Computed values

Q: What does HSE06 hybrid DFT give for the hexagonal PbFrCO₃F(112̄0) surface (space group P6̄m2, #187) (13.5 Å thick film)?
A: The valence band maximum below the vacuum level is 6.23 eV.